First-principles data

formula; system; functional; theoretical gap between the filled and empty levels at Γ (in a periodic sheet of 94 atoms) [eV]
one HCl molecule on a freestanding single h-BN layer with a 10-atom fused double-ring pore whose 8 rim atoms are each mono-H-terminated; the relaxed defect's two sides differ, and one is called the upper, in its physisorption well on the upper side on the way in; HSE06-D3(BJ) on r2SCAN+rVV10 geometries; 5.67